The etch step (*N)3SiF + HF(g) + NH3(g) → (*N)2SiF2 + *NH + NH3(g) (HF breaking the Si-N back bond, with NH3 as the proton's relay) on β-Si3N4(10-10) with 4.5 NH2 and 4.5 NH per nm² (1.32 nm² cell) was studied in HSE06-D3(BJ)//r²SCAN+rVV10, where its computed HOMO–LUMO gap of the thin slab before the step, including surface states equals 4.85 eV, its vacuum-referenced highest occupied eigenvalue of the slab prior to the step equals -5.67 eV, its energy of the lowest unoccupied state of the initial slab, referenced to vacuum equals -0.82 eV, its computed E_LUMO − E_HOMO of the reacted thin slab (surface states counted, any gas product removed) equals 4.78 eV, its E_HOMO − E_vac of the slab (after the step, any gaseous product desorbed) equals -5.60 eV and its slab LUMO energy vs. vacuum after reaction, with any gas-phase product removed equals -0.82 eV. The reaction O-GaEt2* + H2O2 → O-GaEt(OEt)* + H2O (oxidant's insertion; following O-H* + GaEt3 → O-GaEt2* + C2H6; the grafted Ga is bonded to one O and one OH of the surface) on SiO₂(101) (α-cristobalite, 4.9 single silanols/nm²) (1.63 nm² cell) was studied in HSE06-D3(BJ)//r²SCAN+rVV10, where its computed HOMO–LUMO gap of the thin slab before reaction (including surface states) equals 5.45 eV, its position of the slab's highest filled level on the vacuum scale prior to the reaction step equals -6.72 eV, its E_LUMO of the slab vs. vacuum (before the step) equals -1.28 eV, its computed thin-slab band gap with surface states for the product surface after any gaseous product has desorbed equals 6.18 eV, its energy of the slab's highest occupied state with respect to vacuum after reaction and desorption of any gaseous byproduct equals -7.38 eV and its energy of the slab's lowest unoccupied state relative to the vacuum level after reaction and removal of any gas-phase product equals -1.20 eV.